Simulation summary

| formula | space group | case | theory | result |
|---|---|---|---|---|
| RbCrS2O8 | P-3 | - | PBEsol+DMFT | largest lasting moment of a d shell in the paramagnet 2.939 μB; largest instantaneous moment of a d shell 3.074 μB |
| Mn3Pb | P63/mmc | at 2 GPa | PBEsol+DMFT | largest lasting moment of a d shell in the paramagnet 3.612 μB; largest instantaneous moment of a d shell 3.740 μB |
| MoAl2SbO8 | Cmmm | on the lattice of MoIn2SbO8 | PBEsol+DMFT | largest lasting moment of a d shell in the paramagnet 0.645 μB; largest instantaneous moment of a d shell 1.630 μB |
| BaCuSO6 | P312 | - | PBEsol+DMFT | largest lasting moment of a d shell in the paramagnet 0.221 μB; largest instantaneous moment of a d shell 0.943 μB; mass enhancement of the quasiparticles 1.212 |
| Ti5Cu6Al | Immm | -0.8% biaxial strain in the (010) plane | PBEsol+DMFT | largest lasting moment of a d shell in the paramagnet 0.714 μB; largest instantaneous moment of a d shell 1.759 μB; mass enhancement of the quasiparticles 1.486 |
| RuWMoO8 | Cm | -1.5% biaxial strain in the (100) plane | PBEsol+DMFT | largest lasting moment of a d shell in the paramagnet 0.298 μB; largest instantaneous moment of a d shell 1.585 μB; mass enhancement of the quasiparticles 1.217 |
| MgScRhPt | F-43m | - | PBEsol+DMFT | largest lasting moment of a d shell in the paramagnet 0.053 μB; largest instantaneous moment of a d shell 1.094 μB; mass enhancement of the quasiparticles 1.057 |
| Pt2Co3In3 | P-62m | - | PBEsol+DMFT | largest lasting moment of a d shell in the paramagnet 1.237 μB; largest instantaneous moment of a d shell 1.725 μB; mass enhancement of the quasiparticles 4.086 |
| B20 manganese monosilicide | - | +1% biaxial strain in the (110) plane, other dimensions held | PBEsol+DMFT | largest lasting moment of a d shell in the paramagnet 0.719 μB; largest instantaneous moment of a d shell 1.989 μB; mass enhancement of the quasiparticles 1.880 |
| MnS6F2 | C2/m | -3.6% biaxial strain in the (010) plane | PBEsol+DMFT | largest lasting moment of a d shell in the paramagnet 4.872 μB; largest instantaneous moment of a d shell 4.885 μB |
| Zr2PdAu3 | P4mm | - | PBEsol+DMFT | largest lasting moment of a d shell in the paramagnet 0.015 μB; largest instantaneous moment of a d shell 0.770 μB; mass enhancement of the quasiparticles 1.002 |
| beta-molybdenum digermanide | - | +0.8% uniaxial strain along [110] | PBEsol+DMFT | largest lasting moment of a d shell in the paramagnet 0.000 μB; largest instantaneous moment of a d shell 1.714 μB; mass enhancement of the quasiparticles 1.071 |
| PbCu2O3 | Pmmn | - | PBEsol+DMFT | largest lasting moment of a d shell in the paramagnet 0.790 μB; largest instantaneous moment of a d shell 0.923 μB |
| TiReSe4 | P2/m | - | PBEsol+DMFT | largest lasting moment of a d shell in the paramagnet 0.099 μB; largest instantaneous moment of a d shell 1.526 μB; mass enhancement of the quasiparticles 1.043 |
| SmYCo | Immm | - | PBEsol+DMFT | largest lasting moment of a d shell in the paramagnet 0.168 μB; largest instantaneous moment of a d shell 1.423 μB; mass enhancement of the quasiparticles 1.144 |
| Al4Fe2IrRh | P4/mmm | - | PBEsol+DMFT | largest lasting moment of a d shell in the paramagnet 0.504 μB; largest instantaneous moment of a d shell 1.675 μB; mass enhancement of the quasiparticles 1.495 |